Computed values

r2SCAN run on non-crystalline In–Ga–Zn oxide with [In]:[Ga]:[Zn] = 2:1:3, Zn atom (bonded to 3 O; 3.08 Å from the defect) at interstitial H (charge +1; as a hydroxyl; nearest metals Zn at 2.4 Å, Zn at 2.4 Å, In at 2.5 Å, In at 2.6 Å and In at 2.7 Å) (remark: not checked against measurements; a learned potential made the glass; without the cell's charged background, about 0.2 eV higher per unit of positive charge; with the core hole its sign may differ) finished: initial-state Zn 1s core-level shift (CLS) from the mean Zn binding energy in the defect-free film = 0.72 eV, Zn 1s binding energy shift in the initial-state approximation, relative to the same atom without the defect = -0.02 eV
r2SCAN run on gallium zinc oxide (amorphous, 1 Ga per 2 Zn), Zn atom (bonded to 3 O; to 4 O without the defect; 2.84 Å from the defect) at interstitial H (charge -1; as a hydroxyl; nearest metals Zn at 2.5 Å, Zn at 2.6 Å, Ga at 2.7 Å, Zn at 2.7 Å and Ga at 2.7 Å) (remark: not checked against measurements; a learned potential made the glass; metals trap two of the electrons, and in HSE06 such forms are almost never as stable as charge +1; includes a lasting rearrangement of the glass; without the cell's charged background, about 0.2 eV higher per unit of positive charge; with the core hole its sign may differ) finished: initial-state Zn 1s core-level shift (CLS) from the mean Zn binding energy in the defect-free film = 0.24 eV, Zn 1s binding energy shift in the initial-state approximation, relative to the same atom without the defect = 0.22 eV
r2SCAN run on indium zinc oxide (amorphous, 1 In per 2 Zn), Zn atom (bonded to 4 O; 3.92 Å from the defect) at an O vacancy holding two H (charge 0; as two H on metals; the missing O was bonded to 2 In and 1 Zn; nearest metals Zn at 1.8 Å, In at 1.9 Å, In at 2.4 Å, In at 3.1 Å and Zn at 3.6 Å) (remark: not checked against measurements; a learned potential made the glass; with the core hole its sign may differ) finished: initial-state Zn 1s core-level shift (CLS) from the mean Zn binding energy in the defect-free film = 0.55 eV, Zn 1s binding energy shift in the initial-state approximation, relative to the same atom without the defect = 0.43 eV
r2SCAN run on amorphous In-Ga-Zn oxide (In:Ga:Zn = 1:3:6), Zn atom (bonded to 3 O and 1 H; to 4 O without the defect; 1.72 Å from the defect) at interstitial H (charge -1; as H on metal; nearest metals Zn at 1.6 Å, Zn at 1.7 Å, Zn at 2.8 Å, Zn at 2.8 Å and Ga at 2.9 Å) (remark: not checked against measurements; a learned potential made the glass; usually not the lowest form at this charge; includes a lasting rearrangement of the glass; without the cell's charged background, about 0.2 eV higher per unit of positive charge; with the core hole its sign may differ) finished: initial-state Zn 1s core-level shift (CLS) from the mean Zn binding energy in the defect-free film = 0.50 eV, Zn 1s binding energy shift in the initial-state approximation, relative to the same atom without the defect = 0.13 eV
r2SCAN run on non-crystalline In–Ga–Zn oxide with [In]:[Ga]:[Zn] = 1:1:4, Zn atom (bonded to 4 O; to 5 O without the defect; 2.74 Å from the defect) at an O vacancy holding one H (charge +1; as H on metal; the missing O was bonded to 2 Ga and 2 Zn; nearest metals Ga at 1.8 Å, Ga at 1.9 Å, Zn at 2.5 Å, Zn at 2.7 Å and Zn at 3.3 Å) (remark: not checked against measurements; a learned potential made the glass; includes a lasting rearrangement of the glass; without the cell's charged background, about 0.2 eV higher per unit of positive charge; with the core hole its sign may differ) finished: initial-state Zn 1s core-level shift (CLS) from the mean Zn binding energy in the defect-free film = 0.29 eV, Zn 1s binding energy shift in the initial-state approximation, relative to the same atom without the defect = 0.18 eV
r2SCAN run on indium zinc oxide (amorphous, 1 In per 5 Zn), Zn atom (bonded to 4 O; 3.43 Å from the defect) at an O vacancy holding one H (charge +1; as H on metal; the missing O was bonded to 1 In and 3 Zn; nearest metals Zn at 2.0 Å, Zn at 2.2 Å, In at 2.6 Å, Zn at 2.7 Å and Zn at 3.2 Å) (remark: not checked against measurements; a learned potential made the glass; without the cell's charged background, about 0.2 eV higher per unit of positive charge; with the core hole its sign may differ) finished: initial-state Zn 1s core-level shift (CLS) from the mean Zn binding energy in the defect-free film = -0.17 eV, Zn 1s binding energy shift in the initial-state approximation, relative to the same atom without the defect = 0.00 eV
r2SCAN run on non-crystalline In–Ga–Zn oxide with [In]:[Ga]:[Zn] = 2:1:2, Zn atom (bonded to 4 O; 2.49 Å from the defect) at interstitial H (charge +1; as a hydroxyl; nearest metals Zn at 2.4 Å, Zn at 2.5 Å, Zn at 2.5 Å, In at 2.6 Å and In at 3.0 Å) (remark: not checked against measurements; a learned potential made the glass; includes a lasting rearrangement of the glass; without the cell's charged background, about 0.2 eV higher per unit of positive charge; with the core hole its sign may differ) finished: initial-state Zn 1s core-level shift (CLS) from the mean Zn binding energy in the defect-free film = -0.33 eV, Zn 1s binding energy shift in the initial-state approximation, relative to the same atom without the defect = -0.26 eV
r2SCAN run on indium zinc oxide (amorphous, 1 In per 3 Zn), Zn atom (bonded to 4 O; 3.38 Å from the defect) (the lower in shift of 2 such) at interstitial H (charge -1; as H on metal; nearest metals Zn at 1.7 Å, Zn at 1.8 Å, Zn at 2.4 Å, Zn at 3.0 Å and Zn at 3.3 Å) (remark: not checked against measurements; a learned potential made the glass; it may ionize in a larger cell; usually not the lowest form at this charge; without the cell's charged background, about 0.2 eV higher per unit of positive charge; with the core hole its sign may differ) finished: initial-state Zn 1s core-level shift (CLS) from the mean Zn binding energy in the defect-free film = -0.15 eV, Zn 1s binding energy shift in the initial-state approximation, relative to the same atom without the defect = -0.03 eV
r2SCAN run on gallium zinc oxide (amorphous, 1 Ga per 1 Zn), Zn atom (bonded to 4 O; 3.81 Å from the defect) at an O vacancy (charge +2; the missing O was bonded to 2 Ga and 1 Zn; nearest metals Zn at 2.0 Å, Ga at 2.2 Å, Ga at 2.9 Å, Zn at 3.3 Å and Ga at 3.5 Å) (remark: not checked against measurements; a learned potential made the glass; without the cell's charged background, about 0.2 eV higher per unit of positive charge; with the core hole its sign may differ) finished: initial-state Zn 1s core-level shift (CLS) from the mean Zn binding energy in the defect-free film = 0.05 eV, Zn 1s binding energy shift in the initial-state approximation, relative to the same atom without the defect = 0.06 eV
r2SCAN run on amorphous InGaZnO4 (cooled at 3 K/ps), Zn atom (bonded to 4 O; 2.86 Å from the defect) at interstitial H (charge +1; as a hydroxyl; nearest metals Ga at 2.3 Å, Ga at 2.6 Å, In at 2.8 Å, Zn at 2.9 Å and In at 3.0 Å) (remark: not checked against measurements; a learned potential made the glass; includes a lasting rearrangement of the glass; without the cell's charged background, about 0.2 eV higher per unit of positive charge; with the core hole its sign may differ) finished: initial-state Zn 1s core-level shift (CLS) from the mean Zn binding energy in the defect-free film = 0.10 eV, Zn 1s binding energy shift in the initial-state approximation, relative to the same atom without the defect = -0.13 eV
r2SCAN run on non-crystalline In–Ga–Zn oxide with [In]:[Ga]:[Zn] = 5:1:6, Zn atom (bonded to 4 O; to 5 O without the defect; 2.70 Å from the defect) at an O vacancy (charge 0; the missing O was bonded to 1 In and 2 Zn; nearest metals In at 1.3 Å, Zn at 1.7 Å, Zn at 2.7 Å, Zn at 2.8 Å and Zn at 3.2 Å) (remark: not checked against measurements; a learned potential made the glass; includes a lasting rearrangement of the glass; with the core hole its sign may differ) finished: initial-state Zn 1s core-level shift (CLS) from the mean Zn binding energy in the defect-free film = 0.39 eV, Zn 1s binding energy shift in the initial-state approximation, relative to the same atom without the defect = 0.30 eV
r2SCAN run on amorphous Ga-Zn oxide (Ga:Zn = 1:5), Zn atom (bonded to 3 O; to 4 O without the defect; 2.53 Å from the defect) at an O vacancy with one H 2.3 Å away (charge -1; as H on metal; the missing O was bonded to 2 Ga and 1 Zn; the metals nearest to the vacant site are Ga at 1.6 Å, Ga at 1.8 Å, Zn at 2.5 Å, Zn at 2.9 Å and Zn at 3.3 Å) (remark: not checked against measurements; a learned potential made the glass; metals trap two of the electrons, and in HSE06 such forms are almost never as stable as charge +1; without the cell's charged background, about 0.2 eV higher per unit of positive charge; with the core hole its sign may differ) finished: initial-state Zn 1s core-level shift (CLS) from the mean Zn binding energy in the defect-free film = 0.80 eV, Zn 1s binding energy shift in the initial-state approximation, relative to the same atom without the defect = 0.88 eV